Calculated properties

According to GGA-PBE, Hf2CoPt3Si4 in P-4m2 (+1.5% biaxial strain in the (001) plane) has a total magnetic moment per atom of 0.08 μB per atom. According to GGA-PBE, a sheet of PbCl2 has a mean 2D Young's modulus of 16.24 N/m. According to DFT-LDA, GeSiCSn in Pmm2 has a density of states N(E) averaged over approximately E_F ± 0.2 eV of 0.269 states/eV per atom and an average Fermi velocity of 8.308 10⁵ m/s. At the GGA-PBE level, TaW2Mo3 in Pm (-0.75% uniaxial strain along [100]) shows a density of states N(E) averaged over approximately E_F ± 0.2 eV of 0.449 states/eV per atom.